Simulation summary

amorphous InGaZnO4 (a-InGaZnO4), H atom (neighbours Zn at 1.59 Å (which has 4 O), In at 2.15 Å (4 O); nearest O at 2.61 and 2.62 Å) at interstitial H (charge -1; as H on metal; nearest metals Zn at 1.6 Å, In at 2.1 Å, Zn at 2.8 Å, In at 3.0 Å and Ga at 3.3 Å)
functional: HSE06 on r2SCAN geometries
remark: such values missed their lab check, which had only other elements; a learned potential made the glass; usually not the lowest form at this charge
electric quadrupole coupling constant C_Q of the ²H nucleus: 0.067 MHz
η (EFG): 0.18

In-Ga-Zn oxide (amorphous, 2:2:1 metal atomic ratio), In atom (bonded to 6 O; 3.87 Å from the defect) at interstitial H (charge -1; as H on metal; nearest metals In at 1.8 Å, In at 2.0 Å, Ga at 2.8 Å, In at 3.1 Å and Zn at 3.2 Å)
functional: r2SCAN
remark: not checked against measurements; a learned potential made the glass; usually not the lowest form at this charge; without the cell's charged background, about 0.2 eV higher per unit of positive charge; with the core hole its sign may differ
initial-state contribution to the In 1s binding energy shift from the average over In atoms in the defect-free film: 0.15 eV
In 1s binding energy shift without final-state effects, relative to the same atom in the absence of the defect: -0.08 eV

single Ni atom inserted into an amorphous SiN:H network with 20 at.% H, charge 0, mean over cells
functional: r2SCAN+rVV10 on r2SCAN geometries
remark: not checked against measurements; the glass is a bond-switching model
ΔE‡ for 10 Å migration from the lowest-energy site: 2.17 eV

sphalerite-type AlN with La occupying 16.7% of the cation sublattice, stress-free, one quasi-random Al40La8N48 cell
functional: LDA
remark: not checked against measurements
a-axis lattice constant: 4.524 Å

sapphire (alumina), vanadium atom occupying an Al lattice site, charge -1, 3 unpaired electrons, no free-carrier scattering, 1e20 defects/cm³, averaged over directions
functional: HSE06 (partly with r2SCAN force constants) + T-matrix and Boltzmann transport
remark: the same calculation in r2SCAN missed its lab check on dopants that give free carriers; the defect's scattering is probably a little low; leaves out scattering by the defect's spin or reorientation
lattice thermal conductivity at 300 K with defect scattering from force-constant changes only: 34.7 W/(m·K)

unfunctionalized TiN(100), ordered monolayer of the thiol C10H5F17S (R-SH → RS* + ½ H2, R = 1H,1H,2H,2H-perfluorodecyl), 3.74 molecules per nm², 2 per cell
functional: r2SCAN+rVV10 on rev-vdW-DF2 geometries
remark: this kind of calculation missed its lab check; such changes were mostly too negative
work function shift ΔΦ on coating: 2.69 eV

wurtzite AlN alloyed with Ca and Zr at 16.7% and 16.7% of the cation sites, respectively, (0001) film at +3% biaxial strain, one quasi-random Al32Ca8Zr8N48 cell
functional: PBEsol
remark: the same calculation in r2SCAN+rVV10 missed its lab check
ion-clamped dielectric constant perpendicular to c: 5.67
high-frequency dielectric constant parallel to the c axis: 5.93

the aqueous cleavage of the Si-N bond of SiCl(OH)2-NHSiH3 (a cluster model of nitride with leftover Cl) by H3PO4, 3 further explicit waters, etchant at 1 mol/L, associative path
functional: PBE0-D3(BJ)/SMD//B3LYP-D4
remark: this method missed its lab check
ΔGPC relative to isolated reactants (T = 25 °C): -36.7 kJ/mol